Computed values

Calculations on titanium-site iridium in tetragonal strontium titanium oxide (spin magnetic moments of 2 and 1 μB in charge states +1 and 0, respectively) with DD-r2SCAN (remark: the carrier changes its orbital on the way; depends on the cell's size; may include a distortion of the host itself; from an extrapolated curve; such barriers missed their lab check, and real ones can be far lower) yield a classical electron capture barrier at charge +1 from the configuration coordinate diagram of 0.30 eV and a classical barrier to hole trapping by the defect in charge state 0, from configuration-coordinate curves of 0.28 eV.

Calculations on the pre-reactive complex for the protonolysis reaction ScBr2Cl + HCl → ScBrCl2 + HBr in the gas phase (multiplicity = 1) with ωB97X-D3(BJ) yield a distance between the H and Br atoms that become bonded in the reaction of 2.77 Å and a Mayer bond order of the H–Br bond formed in the reaction of 0.03.

With RPBE//rev-vdW-DF2, we obtain for HCOOH(a) → CHOH(a) + O(a) on the Ru(10-15) surface with a preadsorbed oxygen density of 8.9 atoms/nm² (slab cell with a surface area of 1.35 nm²) (remark: the barrier may be too high, as the path starts above the reactants' lowest state; the layer rearranges into a higher form than its reference, and a lower one may exist; the search may have missed a lower arrangement of the layer) a barrier height from the adsorbed reactant to the transition state of 1.63 eV, a TS energy vs. gas-phase reactant of 1.38 eV and a transition-state energy relative to that on the clean surface, both referenced to the gas phase of 1.04 eV.

With DFT-HSE06, we obtain for a substitutional magnesium atom adjacent to a substitutional tin atom in carbon (C) (Fd-3m, cubic) (charge -1, spin 1/2, about C1 symmetry, nucleus: Sn with 6 C at 1.99 to 2.31 Å and 1 Mg at 2.30 Å, part of the defect, 3.47 Å from the atom with the most spin) a site spin magnetisation (Voronoi-cell integration) of 0.005 electrons, an integrated s spin density inside the atomic PAW sphere of 0.001 electrons, a p-projected spin magnetization within the atom's PAW sphere of 0.003 electrons and a d-projected spin magnetization within the atom's PAW sphere of 0.002 electrons.

With DFT-PBEsol, we obtain for Si-site Cu at the commensurate MoSi2(110)/TaN(0001) heterointerface, with tetragonal MoSi2 and Ta-terminated TaN of WC type (area per solute 0.71 nm², supercell with 4:9 surface cells, rotation angle 0.1°, in-plane strains in TaN of 2.8% and 2.5%) (remark: not checked against measurements; an idealized interface, with no sites tried inside the TaN) a solute binding energy at the most stable site relative to a substitutional site in bulk MoSi2, negative if bound of -1.01 eV.

With PBEsol ΔSCF on r2SCAN geometries, we obtain for arsenic on the boron site adjacent to a hydrogen interstitial defect in cubic boron monoarsenide (charge -1, atom: B with 4 As at 2.05 to 2.07 Å, 5.4 Å from the defect) (remark: such values missed their lab check, which had only other elements; one k-point can split like atoms by about 0.3 eV) a change in boron 1s binding energy from its perfect-crystal value of -0.39 eV.

With DD-PBE0 on r2SCAN geometries, we obtain for a single interstitial Ni atom in a-GeS2 (q = +1, E_F = E_g/2 above the VBM, average of the lowest-energy sites of all cells) (remark: not checked against measurements; a learned potential made the glass; the guest binds to a flaw of the glass in some cells) a formation energy with μ_Ni set to the energy of an isolated Ni atom of -3.38 eV.

With DFT-r2SCAN, we obtain for V_O with 2 Al replacing 2 adjacent Hf near the a-HfO2/a-In2O3 interface (at a depth of 2.0 Å in amorphous HfO2 from interface 1) (remark: one site in one model; the defect moves or rebonds away from this site; a nearby site is lower; a lower state of another sort isn't counted; includes a wider rearrangement of the stack; involves a charge at which the stack's own anions bond to each other; the same calculation in HSE06 missed its lab check) a thermodynamic charge-state transition energy (+2/0) measured from the valence band top of amorphous In2O3 of 0.73 eV.